crystal & case & theory & remark & Hf-177 isotropic HFCC [MHz] & ¹⁷⁷Hf anisotropic hyperfine parameter b (A∥ = a + 2b) [MHz] \\
\hline
monoclinic HfO$_2$ & Y substitutional on Hf adjacent to an interstitial Cu atom, charge +1, spin 1/2, about C1 symmetry, nucleus: Hf with 7 O at 2.05 to 2.20 Å and 1 Cu at 2.55 Å, 2.55 Å from the atom with the most spin & PBEsol on HSE06 geometries & hardly checked against measurements for such a metal; the isotropic part lacks core polarization & -5.38 & -0.22 \\